First-principles data

## ruthenium (P63/mmc), adsorbed atomic S on the (0001) surface, non-reconstructed (01-19) stepped surface, terraces of average width 10.5 Å bounded alternately by A and B steps, for the densely packed B step with triangular microfacets, S line density 1/(8.1 Å) along the step
DFT (PBEsol) results
remark: the same calculation in r2SCAN+rVV10 missed its lab check
E_terrace − E_step (total energies at the most stable site of each kind, positive if the step is preferred): 0.09 eV
shift in step-edge energy per unit length for terrace-to-step transfer of sulfur: -11 meV/Å
log₁₀(θ_step/θ_terrace) for the most favorable step and terrace sites in the dilute Boltzmann limit at 25 °C: 1.6
log₁₀(θ_step/θ_terrace) for the most favorable step and terrace sites in the dilute Boltzmann limit at 200 °C: 1.0
log₁₀(θ_step/θ_terrace) for the most favorable step and terrace sites in the dilute Boltzmann limit at 400 °C: 0.7

## cobalt (Fm-3m), solute In on the (111) surface, unreconstructed vicinal (332) surface, close-packed B-type steps (triangular microfacet), terrace width 11.3 Å, one In atom per 7.3 Å of step length
DFT (PBEsol) results
remark: the same calculation in r2SCAN+rVV10 missed its lab check
E_terrace − E_step (total energies at the most stable site of each kind, positive if the step is preferred): 0.34 eV
shift in step-edge energy per unit length for terrace-to-step transfer of indium: -47 meV/Å
log₁₀(θ_step/θ_terrace) for the most favorable step and terrace sites in the dilute Boltzmann limit at 25 °C: 5.8
log₁₀(θ_step/θ_terrace) for the most favorable step and terrace sites in the dilute Boltzmann limit at 200 °C: 3.6
log₁₀(θ_step/θ_terrace) for the most favorable step and terrace sites in the dilute Boltzmann limit at 400 °C: 2.6